First-principles data

When a B substitutional on C in Ta4GaAlC2 in P-6m2 (1 in 8) is calculated with r2SCAN, the electronic density of states near the Fermi level (within about 0.4 eV) is 0.304 states/eV per atom.

We ran PBEsol on ZrTiGe in I4/mmm and found that its electronic density of states near the Fermi level (within about 0.4 eV) is 0.914 states/eV per atom.

We ran r2SCAN on La2Mn3RhP4 in P-4m2 and found that its electronic density of states near the Fermi level (within about 0.4 eV) is 0.752 states/eV per atom.

When Ta3NbMo4 in P4/mmm is calculated with TM, the electronic density of states near the Fermi level (within about 0.4 eV) is 0.747 states/eV per atom.

When an Au substitutional on Ru in Ta2CrRu in Fm-3m (1 in 8) is calculated with r²SCAN+rVV10, the electronic density of states near the Fermi level (within about 0.4 eV) is 0.419 states/eV per atom.

We ran HSE06 on a Nb substitutional on Ta in TaVN in P3m1 (1 in 9) and found that its electronic density of states near the Fermi level (within about 0.4 eV) is 0.378 states/eV per atom.

We ran SG4 on a neutral Se-on-Ni antisite (4-fold site) in AgNi5Se8 in I-4m2 (28-atom cell) and found that its electronic density of states near the Fermi level (within about 0.4 eV) is 0.590 states/eV per atom.

When a Li substitutional on Ga (10-fold site) in BaZn2Ga6 in P4/mmm (1 in 24) is calculated with SOGGA, the electronic density of states near the Fermi level (within about 0.4 eV) is 0.330 states/eV per atom.

When neutral N at an interstitial site in BaAgZn2 in R-3m (32-atom cell) is calculated with BEEF-vdW, the electronic density of states near the Fermi level (within about 0.4 eV) is 0.576 states/eV per atom.

When a Ga substitutional on Si in Zr2MoSi2 in P4/mbm (1 in 12) is calculated with PBEsol, the electronic density of states near the Fermi level (within about 0.4 eV) is 0.402 states/eV per atom.

We ran SG4 on Sn7GeSi6C2 in Pm and found that its electronic density of states near the Fermi level (within about 0.4 eV) is 0.151 states/eV per atom.

We ran vdW-DF2 on a neutral Au vacancy in AuAg4Ga in Amm2 (36-atom cell) and found that its electronic density of states near the Fermi level (within about 0.4 eV) is 0.280 states/eV per atom.